Computed values

KBaEuWO6 (F-43m, no. 216) by r2SCAN shifted to the HSE06 gap => long-wavelength refractive index 1.98, electronic dielectric constant 3.91, refractive index at 589 nm 2.03, Abbe number (ν_d) 26, photon energy hν at the 1 per micron onset of direct absorption 3.55 eV, theoretical absorption edge offset above E_g 0.20 eV
Rb2PbF4 (rubidium lead fluoride) (Pbam, no. 55) by HSE06 => theoretical lowest direct bandgap 5.67 eV, theoretical electronic band gap E_g with SOC included 4.68 eV, theoretical lowest direct bandgap including spin-orbit interaction 5.38 eV